Simulation summary

Within r²SCAN, the AlCuNi$_{2}$ (1 0 0) surface (I4/mmm) (9.3 Å film) is found to have a surface energy of 2.2 J/m².

the Al$_{2}$Ir$_{2}$La (1 0 0) surface (P4/nmm) (8.5 Å film) was studied in optB88-vdW (remark: doubtful: it includes the strain energy of another functional's geometry), where its surface energy equals 1.7 J/m².

the BiLu$_{2}$O$_{2}$ (1 0 1) surface (I4/mmm) (7.2 Å film) was studied in r²SCAN, where its surface energy equals 1.1 J/m².

Within r²SCAN, the WScO$_{4}$ (0 1 0) surface (Cmmm) (13.9 Å film) is found to have a surface energy of 0.8 J/m².

A (0 1 0)-oriented surface of Sc$_{2}$Te$_{3}$ (scandium(III) telluride) (P2$_{1}$/m) (6.1 Å film) was studied in r²SCAN, where its surface energy equals 0.6 J/m².

Within TM, the InCa$_{3}$N$_{3}$ (0 0 1) surface (Cmcm) (12.5 Å film) (remark: doubtful: it includes the strain energy of another functional's geometry) is found to have a surface energy of 0.8 J/m².

The (11-20) surface of La2CoSi (R3m) (8.1 Å film) was studied in HSE (remark: doubtful: it includes the strain energy of another functional's geometry), where its surface energy equals 0.9 J/m².

The (010) surface of MgHgZnTe3 (Cm) (8.9 Å film) was studied in DFT-LDA (remark: doubtful: it includes the strain energy of another functional's geometry), where its surface energy equals 0.3 J/m².